Calculated properties

Q: What does DFT-PBEsol give for the neutral V<sub>Sc</sub> defect (next to 4 Ag, 1 Al, 3 In and 6 Sc) in AlInAg<sub>2</sub>Sc<sub>4</sub> [R-3m] (32 atoms per supercell)?
A: The density of states within about 0.4 eV of the Fermi energy is 0.867 states/eV per atom.

Q: What does r²SCAN+rVV10 give for CdAl<sub>7</sub>In<sub>6</sub>Mg<sub>2</sub>Sr<sub>4</sub> [Amm2] (dopant pair: middle)?
A: The density of states within about 0.4 eV of the Fermi energy is 0.249 states/eV per atom.

Task: estimate the DFT-HSE06 result for MnW<sub>2</sub>Ti [F-43m].
Answer: density of states within about 0.4 eV of the Fermi energy 0.641 states/eV per atom

Task: estimate the mBEEF result for the Pd<sub>Ru</sub> defect (site 3 of 4) in Ru<sub>3</sub>NbTi<sub>2</sub> [P4/mmm] (with 16.7% palladium).
Answer: density of states within about 0.4 eV of the Fermi energy 0.838 states/eV per atom

Q: What does MGGAC give for In<sub>3</sub>PdSc<sub>4</sub> [P4/mmm]?
A: The density of states within about 0.4 eV of the Fermi energy is 0.673 states/eV per atom.

Task: estimate the HISS result for RhWNb<sub>6</sub> [Pm-3].
Answer: density of states within about 0.4 eV of the Fermi energy 0.684 states/eV per atom

Task: estimate the rVV10 result for the S<sub>Se</sub> defect in 1T-vanadium(IV) selenide [P-3m1] (1/18 substitution).
Answer: density of states within about 0.4 eV of the Fermi energy 0.699 states/eV per atom, spin polarization near the Fermi level 25.60 %, net spin magnetization integrated over the cell 6.847 Bohr magnetons and maximum local spin moment 0.840 Bohr magnetons

Task: estimate the DFT-PBEsol result for Co substituting for Rh in Y2Ir3Rh [R-3m] (1 in 4).
Answer: density of states within about 0.4 eV of the Fermi energy 0.797 states/eV per atom